First-principles data

gaseous Si(CF3), name: (trifluoromethyl)silicon by r2SCAN-D4//ωB97X-D3(BJ) (remark: not checked against measurements) → ionisation energy (vertical) 8.62 eV, first adiabatic ionization energy (cation relaxes to a rearranged structure) 6.76 eV, vertical electron affinity (VEA) 1.86 eV, VDE (anion) 2.14 eV
F/β-Ga$_2$O$_3$(010) (bare surface), coverage 0.73 per nm² by r2SCAN+rVV10 (remark: the gap nearly closes, so it's sensitive to the cell and method; the surface is metastable, as it has a lower form) → length of the shortest adsorbate-to-surface F-Ga bond 1.93 Å